compound, case, theory, remark, activation barrier for an adjacent Zr atom to fill the vacancy [eV]
a vacancy of Zr in amorphous Ni50Zr50, mean over sites, r2SCAN, not checked against measurements; a learned potential made the glass; only 2 sites gave a value; sites were chosen for an easy hop of the host's atom, 0.15